DFT results

The reaction GeH4(g) + Cl* → GeH3* + HCl(g) (exchange with a surface group; the two bonds swap partners) at a surface Si atom on chlorine-passivated silicon (111) surface (slab area 1.15 nm² per cell) was studied in r²SCAN+rVV10, where its equilibrium length of the product's newly created Ge-Si bond equals 2.42 Å.

The reaction Si-H* + Ge2H6 → Si-GeH2(GeH3)* + H2 on Si0.5Ge0.5(100)-(2×1) with the dangling bond of each dimer atom saturated by one H (simulation cell cross-section 1.22 nm²) was studied in r²SCAN+rVV10 (remark: one random arrangement of the alloy), where its final-state (FS) bond length of the new Ge–Si bond equals 2.38 Å.